First-principles data

## CuCdAlTe3(010) slab (space group Cm), film 8.7 angstroms in thickness
SOGGA results
remark: doubtful: it includes the strain energy of another functional's geometry
surface energy: 0.35 J/m2

## IrNiCu4Ag (space group Cm)
vdW-DF-C09 results
calculated band gap: 0.00 eV

## ordered Si0.5Ge0.5 (space group R3m), neutral Si vacancy defect (site 2 of 8), supercell size: 48 atoms
GFN1-xTB (tight binding) results
calculated gap between filled and empty levels: 0.000 eV

## Si2CGe (space group Fmm2), (110) surface, 8.1 Å film
TASK results
electron affinity: 4.43 eV

## CuBO2 (space group I-42d)
SevenNet-0+D3(BJ) (machine-learned potential) results
volume: 8.2 Å³/atom

## Cs2KMoBr6 (space group Fm-3m)
r2SCAN results
formation energy: -1.68 eV/atom

## NbNi2Te2Se (space group P2_1/m), two-dimensional (2D) nanosheet, layer count 2
rVV10 results
work function: 4.79 eV

## Mg4HfAg5 (space group P4/mmm), (101) surface, 12.5 Å film
r²SCAN+SOC results
density of states within about 0.2 eV of the Fermi level: 0.437 states/eV per atom

## ZrNi5Al4(110) slab (space group P4/mmm), film 6.1 angstroms in thickness
r²SCAN+rVV10 results
work function: 4.47 eV

## Sr8ZnBi5 (space group I-4), neutral Bi vacancy (site 1 of 2), 28-atom cell, from the pure elements
PET-OMAD-S (machine-learned potential) results
formation energy: 2.45 eV

## rubidium hexafluorobismuthate(11-20) slab (space group R-3), film 15.7 angstroms in thickness
TM results
remark: doubtful: it includes the strain energy of another functional's geometry
surface energy: 0.16 J/m2

## Sc2Bi2Sb2Te9, neutral Sb-on-Te antisite defect (site 8 of 9) in a sheet, supercell size: 30 atoms
MS1 results
remark: doubtful
work function: 5.24 eV

## SrMgIn3 (space group I-4m2), Pb-for-In substitution (5-fold site), substitution level 1/15
PET-OMAD-S (machine-learned potential) results
substitution energy: 0.25 eV

## Co3PtPd(11-20) slab (space group R3m), film 5.3 angstroms in thickness
optPBE-vdW results
work function: 4.87 eV

## Y3CuGa2Al3 (space group P-62m)
MACE-MPA-0 (machine-learned potential) results
remark: without LO-TO splitting
highest zone-center phonon: 254 cm-1

## BaAg2In2 (space group Cmme), Cs-for-Ba substitution, substitution level 1/6
PBEsol results
substitution energy: 1.75 eV